Computed values

When a Cl atom (in Cl2Si; bonded to Si; one of 2 alike) of reacted SiCl4 (split into Cl2Si (on Co) and 2 × Cl (on Co and Si)) on CoSi2(111) (bare, Si-Co-Si termination) (surface coverage 0.91 nm⁻²) is calculated with RPBE ΔSCF on r²SCAN+rVV10 geometries (remark: its lab check passed, but had no case like this; other products may be lower), the Cl 2p3/2 core-electron binding energy (CEBE) from EF on a scale anchored to one measured line is 199.21 eV.
We ran PBEsol ΔSCF on r²SCAN+rVV10 geometries on a Cl atom (bonded to Al) of intact adsorbed AlCl3 on HfO2(-111) (monoclinic, hydroxylated, 2.3 terminal OH nm⁻² + 2.3 bridging OH nm⁻²) (surface coverage 0.76 nm⁻²) (remark: its lab check passed, but had no case like this) and found that its Cl 2p3/2 binding energy (referenced to the vacuum level of the adsorbate-free surface, calibrated to one measured line) is 202.99 eV.
When a Cl atom (bonded to Al, and to Ir of the surface) of intact adsorbed AlMe2Cl on (2×2) phase of fcc-site O on Ir(111) at 1/4 ML coverage (surface coverage 0.98 nm⁻²) is calculated with PBEsol ΔSCF on r²SCAN+rVV10 geometries (remark: its lab check passed, but had no case like this; at best metastable, as a reacted form is lower), the Cl 2p3/2 core-electron binding energy (CEBE) from EF on a scale anchored to one measured line is 198.26 eV.
When a Cl atom (bonded to 3 Mo of the surface; one of 2 alike) of reacted TiCl4 (split into Cl2Ti (on Mo and O) and 2 × Cl (on Mo)) on Mo(110), with half a layer of O in threefold hollows (2×1) (coverage 0.89 per nm²) is calculated with RPBE ΔSCF on r²SCAN+rVV10 geometries (remark: its lab check passed, but had no case like this; other products may be lower), the Cl 2p3/2 core-electron binding energy (CEBE) from EF on a scale anchored to one measured line is 198.95 eV.
When a Cl atom (bonded to In; accepting an H bond from O; one of 3 alike) of intact adsorbed InCl3 on OH-terminated α-cristobalite SiO2(101) bearing 4.9 single Si–OH groups per square nanometer (surface coverage 0.61 nm⁻²) is calculated with HSE06 ΔSCF on r²SCAN+rVV10 geometries (remark: its lab check passed, but had no case like this), the Cl 2p3/2 binding energy (referenced to the vacuum level of the adsorbate-free surface, calibrated to one measured line) is 204.89 eV.
When a Cl atom (in ClMoO2; bonded to Mo) of the adsorbed product of the step Si-H* + MoO2Cl2 → Si-MoO2Cl* + HCl on hydrogen-passivated Si(100)-2×1 surface with a single H on every dimer atom (surface coverage 0.85 nm⁻²) is calculated with r²SCAN ΔSCF on r²SCAN+rVV10 geometries (remark: its lab check passed, but had no case like this; the product may have lower forms; less sure, as electrons probably drifted into a level that the hole pulls down), the Cl 2p3/2 binding energy (referenced to the vacuum level of the adsorbate-free surface, calibrated to one measured line) is 203.99 eV.
We ran HSE06 ΔSCF on r²SCAN+rVV10 geometries on a Cl atom (in a molecule with no bond to the surface; bonded to Si; accepting an H bond from O) of intact adsorbed SiMe3Cl on am-Al2O3 with a surface OH concentration of 7.2 per nm² (surface coverage 0.90 nm⁻²) (remark: its lab check passed, but had no case like this; one small patch, and a learned potential made the glass; the surface is metastable, as it has a lower form; at best metastable, as a reacted form is lower) and found that its Cl 2p3/2 binding energy (referenced to the vacuum level of the adsorbate-free surface, calibrated to one measured line) is 204.71 eV.
We ran PBEsol ΔSCF on r²SCAN+rVV10 geometries on a Cl atom (bonded to Mo, and to Ru of the surface; one of 2 alike) of intact adsorbed MoO2Cl2 on O-precovered Ru(0001) (0.25 ML, hcp sites, 2×2) (surface coverage 0.99 nm⁻²) (remark: its lab check passed, but had no case like this; at best metastable, as a reacted form is lower) and found that its Cl 2p3/2 core-electron binding energy (CEBE) from EF on a scale anchored to one measured line is 198.44 eV.
When a Cl atom (bonded to 3 Rh of the surface) of reacted SiCl4 (split into Cl3Si (on Rh) and Cl (on Rh)) on bare Rh(111) (coverage 1.01 per nm²) is calculated with RPBE ΔSCF on r²SCAN+rVV10 geometries (remark: its lab check passed, but had no case like this; other products may be lower), the Cl 2p3/2 core-electron binding energy (CEBE) from EF on a scale anchored to one measured line is 198.71 eV.
We ran RPBE ΔSCF on r²SCAN+rVV10 geometries on a Cl atom (bonded to Al and 2 Ni of the surface) of reacted SiCl4 (split into Cl3Si (on Al and Ni) and Cl (on Al and Ni)) on clean (110)-oriented NiAl surface (surface coverage 1.08 nm⁻²) (remark: its lab check passed, but had no case like this; other products may be lower) and found that its Cl 2p3/2 core-electron binding energy (CEBE) from EF on a scale anchored to one measured line is 198.90 eV.
We ran PBEsol ΔSCF on r²SCAN+rVV10 geometries on a Cl atom (in Cl2Mo; bonded to Mo, and to W of the surface; one of 2 alike) of reacted MoOCl4 (split into Cl2Mo (on W), O (on W) and 2 × Cl (on W)) on pristine tungsten (110) substrate (surface coverage 0.88 nm⁻²) (remark: its lab check passed, but had no case like this; other products may be lower) and found that its Cl 2p3/2 core-electron binding energy (CEBE) from EF on a scale anchored to one measured line is 199.03 eV.
We ran RPBE ΔSCF on r²SCAN+rVV10 geometries on a Cl atom (in Cl3Ta; bonded to Ta) of reacted TaCl5 (split into Cl3Ta (on Ni and Si) and 2 × Cl (on Si)) on bare Pnma-NiSi(010) (shortest cell edge along b) (surface coverage 0.89 nm⁻²) (remark: its lab check passed, but had no case like this; the thin slab distorts; the surface is metastable, as it has a lower form; other products may be lower) and found that its Cl 2p3/2 core-electron binding energy (CEBE) from EF on a scale anchored to one measured line is 198.79 eV.
We ran HSE06 ΔSCF on r²SCAN+rVV10 geometries on a Cl atom (bonded to 2 Zn of the surface) of reacted SiMe3Cl (split into C3H9Si (on O) and Cl (on Zn)) on bare amorphous InGaZnO4 (coverage 0.86 per nm²) (remark: its lab check passed, but had no case like this; one small patch, and a learned potential made the glass; other products may be lower) and found that its Cl 2p3/2 binding energy (referenced to the vacuum level of the adsorbate-free surface, calibrated to one measured line) is 204.70 eV.
We ran PBEsol ΔSCF on r²SCAN+rVV10 geometries on a Cl atom (bonded to Mo, and to Ti of the surface; Cl-Mo 2.61 Å, Cl-surface Ti 2.39 Å) of intact adsorbed MoOCl4 on fully oxygen-covered TiN(111), with the O adatoms extending the N sublattice and a third of them carrying H (surface coverage 1.08 nm⁻²) (remark: its lab check passed, but had no case like this; an idealized termination; a bond of the surface opens) and found that its Cl 2p3/2 core-electron binding energy (CEBE) from EF on a scale anchored to one measured line is 198.58 eV.
We ran RPBE ΔSCF on r²SCAN+rVV10 geometries on a Cl atom (bonded to 3 Cu of the surface; one of 2 alike) of reacted GaCl3 (split into ClGa (on Cu) and 2 × Cl (on Cu)) on pristine copper (111) substrate (surface coverage 1.14 nm⁻²) (remark: its lab check passed, but had no case like this; other products may be lower) and found that its Cl 2p3/2 core-electron binding energy (CEBE) from EF on a scale anchored to one measured line is 198.35 eV.
We ran r²SCAN ΔSCF on r²SCAN+rVV10 geometries on a Cl atom (bonded to Al of the surface) of reacted SiCl4 (split into Cl3Si (on Al and N) and Cl (on Al)) on clean (10-10)-oriented AlN surface (surface coverage 1.08 nm⁻²) (remark: its lab check passed, but had no case like this; other products may be lower) and found that its Cl 2p3/2 binding energy (referenced to the vacuum level of the adsorbate-free surface, calibrated to one measured line) is 203.56 eV.
We ran PBEsol ΔSCF on r²SCAN+rVV10 geometries on a Cl atom (bonded to Si) of intact adsorbed SiHCl3 on clean (110)-oriented RuAl surface (surface coverage 1.00 nm⁻²) (remark: its lab check passed, but had no case like this; at best metastable, as a reacted form is lower; the hole is probably overscreened in this small cell; a charge-transfer final state, so the main line may lie higher) and found that its Cl 2p3/2 core-electron binding energy (CEBE) from EF on a scale anchored to one measured line is 200.62 eV.
When a surface Cl atom (bonded to Si; level with the surface's top heavy atom; one of 9 alike) of β-Si3N4(0001) with 6.0 Cl and 6.0 NH per nm² is calculated with HSE06 ΔSCF on r²SCAN+rVV10 geometries (remark: its lab check passed, but had no case like this), the Cl 2p3/2 core-electron binding energy (CEBE) relative to vacuum after calibration to a single measured line is 205.12 eV.